Tl3UBr6 (P2_1/c) was studied in r2SCAN+U, where its other spins edge below the valence band top equals 1.96 eV and its other spins edge above the conduction band bottom equals 0.12 eV.
Within r2SCAN+U, Sr2CoReO6 (P2_1/c) is found to have an other spins edge below the valence band top of 1.73 eV and an other spins edge above the conduction band bottom of 0.33 eV.
CaSc2PaS6 (R3) was studied in r2SCAN, where its other spins edge below the valence band top equals 1.88 eV and its other spins edge above the conduction band bottom equals 0.13 eV.
NaGd3Ti2Sb2O14 (C2/m) was studied in r2SCAN, where its other spins edge below the valence band top equals 0.20 eV and its other spins edge above the conduction band bottom equals 0.00 eV.